compound  space group  case  method  total energy with respect to the P63mc structure (form 1) [meV/atom]
4H-ZnS  P63mc  started as P63mc (form 2)  PBEsol  0.81